DFT results

## FeRhO3 (R3m)
r2SCAN+U results
net magnetization: 0.00 μ_B/atom

## Cs2BeSiO4 (Cm)
r2SCAN+rVV10 results
net magnetization: 0.00 μ_B/atom

## RbTaOF4 (Immm)
r2SCAN+rVV10 results
net magnetization: 0.00 μ_B/atom

## Tl3ZnCl5 (Fm-3m)
r2SCAN+rVV10 results
net magnetization: 0.00 μ_B/atom